Simulation summary

At the r2SCAN with semicore states level, an O atom (bonded to 1 In, 1 Ga and 2 Zn at 1.83 to 2.50 Å) in amorphous InGaZnO4 cooled from the melt at 270 K/ps (undefected host, quenched structure no. 7) (remark: such values missed their lab check; a learned potential made the glass) shows a quadrupole coupling C_Q of ¹⁷O of -3.54 MHz. According to HSE06 on r2SCAN geometries, an O atom (bonded to 1 In and 3 Zn; to 1 In and 4 Zn without the defect; 2.72 Å from the defect) at an O vacancy holding two H (charge 0; as two H on metals; the missing O was bonded to 2 In, 1 Ga and 1 Zn; nearest metals In at 2.1 Å, In at 2.1 Å, Ga at 2.3 Å, Zn at 2.8 Å and Ga at 3.3 Å) in amorphous oxide with a metal composition of In:Ga:Zn = 3:1:2 (remark: such values missed their lab check; a learned potential made the glass; includes a lasting rearrangement of the glass; the sign means little, as η is near 1) has a quadrupole coupling C_Q of ¹⁷O of -2.58 MHz. At the LAK on r2SCAN geometries level, an O atom (bonded to 1 In, 1 Ga and 1 Zn; 2.94 Å from the defect) at an O vacancy holding one H (charge +1; as H on metal; the missing O was bonded to 1 Ga and 2 Zn; nearest metals Zn at 1.9 Å, Ga at 1.9 Å, Zn at 2.3 Å, Zn at 3.5 Å and In at 3.6 Å) in amorphous In-Ga-Zn oxide (In:Ga:Zn = 1:1:4) (remark: such values missed their lab check; a learned potential made the glass) shows a quadrupole coupling C_Q of ¹⁷O of -4.00 MHz. According to LAK on r2SCAN geometries, an O atom (bonded to 1 In and 2 Zn at 1.92 to 2.11 Å) in amorphous In-Zn oxide (In:Zn = 1:5) (defect-free, quenched sample 1) (remark: such values missed their lab check; a learned potential made the glass) has a quadrupole coupling C_Q of ¹⁷O of 3.62 MHz. At the r2SCAN level, an O atom (bonded to 3 In and 1 Ga; 2.71 Å from the defect) at an O vacancy holding one H (charge -1; as H on metal; the missing O was bonded to 3 In; nearest metals In at 1.7 Å, In at 1.9 Å, In at 2.4 Å, Ga at 3.4 Å and In at 3.4 Å) in amorphous indium gallium oxide with an atomic In:Ga ratio of 1:1 (remark: such values missed their lab check; a learned potential made the glass; metals trap two of the electrons, and in HSE06 such forms are almost never as stable as charge +1) shows a quadrupole coupling C_Q of ¹⁷O of -2.53 MHz and a field-gradient asymmetry η of 0.66. According to r2SCAN, an O atom (bonded to 3 In and 1 Zn; 2.43 Å from the defect) at interstitial H (charge -1; as H on metal; nearest metals In at 1.8 Å, In at 2.0 Å, In at 2.9 Å, In at 2.9 Å and In at 3.0 Å) in amorphous In-Zn oxide (In:Zn = 1:1) (remark: such values missed their lab check; a learned potential made the glass; usually not the lowest form at this charge; the sign means little, as η is near 1) has a quadrupole coupling C_Q of ¹⁷O of -1.48 MHz and a field-gradient asymmetry η of 0.92. At the r2SCAN level, an O atom (bonded to 1 In, 1 Ga and 1 Zn; to 1 In and 2 Ga without the defect; 3.33 Å from the defect) at interstitial H (charge -1; as a hydroxyl; nearest metals Zn at 2.5 Å, In at 2.7 Å, Zn at 2.7 Å, In at 3.0 Å and Ga at 3.1 Å) in amorphous oxide with a metal composition of In:Ga:Zn = 2:2:1 (remark: such values missed their lab check; a learned potential made the glass; metals trap two of the electrons, and in HSE06 such forms are almost never as stable as charge +1) shows a quadrupole coupling C_Q of ¹⁷O of -3.12 MHz and a field-gradient asymmetry η of 0.82. According to HSE06 on r2SCAN geometries, an O atom (bonded to 3 Ga; 3.84 Å from the defect) at interstitial H (charge -1; as a hydroxyl; nearest metals Ga at 2.2 Å, Ga at 2.7 Å, Ga at 3.0 Å, Ga at 3.2 Å and Ga at 3.3 Å) in amorphous form of Ga2O3 (remark: such values missed their lab check; a learned potential made the glass; metals trap two of the electrons, and in HSE06 such forms are almost never as stable as charge +1; includes a lasting rearrangement of the glass) has a quadrupole coupling C_Q of ¹⁷O of 6.60 MHz.